reaction Ru(PhEt)(chd)* → Ru(PhEt)* + chd* on Ru(10-15) precovered with 5.9 NH per nm², 1.69 nm² cell, PhEt: ethylbenzene, chd: 1,3-cyclohexadiene by harmonic transition-state theory on r2SCAN+rVV10//rev-vdW-DF2 (remark: the same calculation in rev-vdW-DF2 missed its lab check on clean surfaces' barriers; the layer rearranges into a higher form than its reference, and a lower one may exist; the search may have missed a lower arrangement of the layer; no saddle, as the path falls straight to the products; may be too fast, as any rise to the separated fragments isn't counted) → log10 γ (reaction probability per gas-phase collision with the surface, no blocking by the layer, 300 °C) 0.0
decomposition of *CH3OH to *CH3 and *OH on C6H6-modified Mo(110) (C6H6 coverage 1.7 nm⁻²), in-plane cell area 1.75 nm² by harmonic transition-state theory on r2SCAN+rVV10//rev-vdW-DF2 (remark: the same calculation in rev-vdW-DF2 missed its lab check on clean surfaces' barriers; the program warned about an electronic state; any barrier to entering the layer is left out) → log10 γ (reaction probability per gas-phase collision with the surface, no blocking by the layer, 300 °C) -2.9
surface reaction IrH(CO)4_ads → Ir(CO)4_ads + H_ads on Ir(111) with 5.8 × 10¹⁴ cm⁻² of preadsorbed NH, in-plane cell area 1.03 nm² by harmonic transition-state theory on optB88-vdW//rev-vdW-DF2 (remark: the same calculation in rev-vdW-DF2 missed its lab check on clean surfaces' barriers; the layer rearranges into a higher form than its reference, and a lower one may exist; may be too fast, as any rise to the separated fragments isn't counted) → log10 γ (reaction probability per gas-phase collision with the surface, no blocking by the layer, 300 °C) 0.0
the reaction RhCl(PF3)2* → RhCl(PF3)* + PF3* on Rh(211) precovered with 7.9 NH per nm², 1.78 nm² cell by harmonic transition-state theory on rev-vdW-DF2 (remark: this method missed its lab check on clean surfaces' barriers; the saddle has no imaginary mode on a rigid slab; may be too fast, as any rise to the separated fragments isn't counted) → log10 γ (reaction probability per gas-phase collision with the surface, no blocking by the layer, 300 °C) 0.0
reaction RuCp2* → Ru(Cp)* + (Cp)* on Al-terminated RuAl(100) precovered with 16.1 H per nm², in-plane cell area 1.61 nm² by harmonic transition-state theory on optB88-vdW//rev-vdW-DF2 (remark: the same calculation in rev-vdW-DF2 missed its lab check on clean surfaces' barriers; any barrier to entering the layer is left out; the saddle is mainly another motion than the bond's breaking; may be too fast, as any rise to the separated fragments isn't counted) → log10 γ (reaction probability per gas-phase collision with the surface, no blocking by the layer, 300 °C) 0.0
reaction Cu(hfac)(cod)* → Cu(hfac)* + cod* on Al-terminated θ-CuAl2(001) precovered with 3.8 C2H5 per nm², 1.83 nm² cell, cod: 1,5-cyclooctadiene, hfac: hexafluoroacetylacetonate by harmonic transition-state theory on r2SCAN+rVV10//rev-vdW-DF2 (remark: the same calculation in rev-vdW-DF2 missed its lab check on clean surfaces' barriers; the surface itself rearranges; the layer rearranges into a higher form than its reference, and a lower one may exist; may be too fast, as any rise to the separated fragments isn't counted; further bonds break past the saddle) → log10 γ (reaction probability per gas-phase collision with the surface, no blocking by the layer, 300 °C) 0.0
the reaction SiH3N(CH3)2* → N(CH3)2* + SiH3* on Si-terminated tetragonal MoSi2(112) precovered with 5.6 I per nm², 1.24 nm² cell by harmonic transition-state theory on RPBE//rev-vdW-DF2 (remark: the surface itself rearranges; the layer rearranges into a higher form than its reference, and a lower one may exist; the search may have missed a lower arrangement of the layer; may be too fast, as any rise to the separated fragments isn't counted) → log10 γ (reaction probability per gas-phase collision with the surface, no blocking by the layer, 300 °C) -34.4
cleavage of Al(C2H5)2Cl* into Al(C2H5)Cl* and C2H5* on γ-TiAl(110) terminated by Al by harmonic transition-state theory on RPBE//rev-vdW-DF2 → common logarithm of the reaction probability per molecule striking the surface from the gas at 300 °C -2.7
reaction SiCl4* → SiCl3* + Cl* on Si-terminated CoSi2(111) precovered with 3.4 (EtCp) per nm², in-plane cell area 1.49 nm² by harmonic transition-state theory on RPBE//rev-vdW-DF2 (remark: the layer has a lower arrangement that the search missed; the barrier may be too low, as DFT didn't follow the whole path; may be too fast, as any rise to the separated fragments isn't counted) → log10 γ (reaction probability per gas-phase collision with the surface, no blocking by the layer, 300 °C) -27.3
the reaction Co(tmeda)Cl2* → CoCl2* + tmeda* on Co/Si-terminated CoSi(100) precovered with 14.1 Si per nm², 1.56 nm² cell, tmeda: tetramethylethylenediamine by harmonic transition-state theory on optB88-vdW//rev-vdW-DF2 (remark: the same calculation in rev-vdW-DF2 missed its lab check on clean surfaces' barriers; the surface itself rearranges; a lower path, on which other bonds change too, may exist; only an estimate, as no saddle converged; may be too fast, as any rise to the separated fragments isn't counted; further bonds break past the saddle) → common logarithm of the reaction probability per molecule striking the surface from the gas at 300 °C 0.0
reaction Sc(Me-amd)Cp2* → Sc(Me-amd)(Cp)* + (Cp)* on Al/Sc-terminated Al3Sc(111) precovered with 2.0 (Cp) per nm², 2.03 nm² cell, Me-amd: N,N'-dimethylacetamidinate by harmonic transition-state theory on r2SCAN+rVV10//rev-vdW-DF2 (remark: the same calculation in rev-vdW-DF2 missed its lab check on clean surfaces' barriers; the path may rise further; any barrier to entering the layer is left out; only an estimate, as no saddle converged; may be too fast, as any rise to the separated fragments isn't counted) → log10 γ (reaction probability per gas-phase collision with the surface, no blocking by the layer, 300 °C) -4.8
the reaction SiH4* → SiH3* + H* on Si-terminated TaSi2(10-12) precovered with 7.9 CH3 per nm², 1.53 nm² cell by harmonic transition-state theory on RPBE//rev-vdW-DF2 (remark: the layer has a lower arrangement that the search missed; the surface itself rearranges; the layer rearranges into a higher form than its reference, and a lower one may exist; any barrier to entering the layer is left out) → log10 γ (reaction probability per gas-phase collision with the surface, no blocking by the layer, 300 °C) -7.4
the reaction CO2* → CO* + O* on Si-terminated Mo3Si(110) precovered with 17.0 O per nm², 1.35 nm² cell by harmonic transition-state theory on RPBE//rev-vdW-DF2 (remark: the layer has a lower arrangement that the search missed; the surface itself rearranges; counts from the reactant's rearranged layer; the top may be too high, as its layer is in a higher form than the reactant's; the search may have missed a lower arrangement of the layer; may include a further rebuilding of the surface) → log10 γ (reaction probability per gas-phase collision with the surface, no blocking by the layer, 300 °C) -21.9
reaction Si2H6* → SiH3SiH2* + H* on Ni-terminated δ-Ni2Si(100) (axes b < a < c) precovered with 5.7 Cl per nm², in-plane cell area 1.05 nm² by harmonic transition-state theory on r2SCAN+rVV10//rev-vdW-DF2 (remark: the same calculation in rev-vdW-DF2 missed its lab check on clean surfaces' barriers; the barrier may be too high, as the path starts above the reactants' lowest state; the saddle has no imaginary mode on a rigid slab) → log10 γ (reaction probability per gas-phase collision with the surface, no blocking by the layer, 300 °C) 0.0
SiHCl3* → SiCl3* + H* on Ni/Si-terminated NiSi(111) with 1.9 Me-amd per nm², 1.54 nm² cell, Me-amd: N,N'-dimethylacetamidinate by harmonic transition-state theory on RPBE//rev-vdW-DF2 (remark: the layer rearranges into a higher form than its reference, and a lower one may exist; the search may have missed a lower arrangement of the layer; any barrier to entering the layer is left out; may be too fast, as any rise to the separated fragments isn't counted) → log10 γ (reaction probability per gas-phase collision with the surface, no blocking by the layer, 300 °C) -8.0
the reaction SiH3Cl* → SiH2Cl* + H* on Si-terminated PtSi(011) (axes b < a < c) precovered with 3.8 CH3 per nm², 1.58 nm² cell by harmonic transition-state theory on rev-vdW-DF2 (remark: this method missed its lab check on clean surfaces' barriers; any barrier to entering the layer is left out) → log10 γ (reaction probability per gas-phase collision with the surface, no blocking by the layer, 300 °C) -2.1